DFT results

DD-PBE0 on HSE06 geometries predicts that a Si antisite on the Hf site paired with a Hf vacancy defect (Si_Hf–Vac_Hf) in hafnon (hafnium silicate) (charge 0, spin 1, about C1 symmetry, nucleus: Si with 4 O at 1.61 to 1.70 Å, 1.7 Å from the atom with the most spin) has a Voronoi spin population of the atom of -0.005 electrons.
PBEsol ΔSCF on HSE06 geometries gives an Al atom (bonded to 4 O at 1.74 to 1.89 Å; 2.6 Å from the defect's centre; 2.2 Å into the amorphous Al2O3 from the interface) at interstitial O (charge 0; 1.4 Å into the amorphous Al2O3 from the interface) in a stack of amorphous Al2O3 on amorphous InGaZn4O7 (remark: atoms' shifts narrowly missed their lab check; one small model of the interface; includes a wider rearrangement of the stack; atoms move off their sites; the frozen core made Al's shifts 12% off in test molecules) an E_B − ⟨E_B⟩ for Al 2p (average taken inside the amorphous Al2O3 without the defect) of 0.80 eV, an Al 2p core-level shift in the initial-state approximation, relative to the average for atoms inside the amorphous Al2O3 in the absence of the defect of 0.89 eV and a screening contribution to the Al 2p binding-energy shift with respect to the average inside the a-Al2O3 without the defect of -0.09 eV.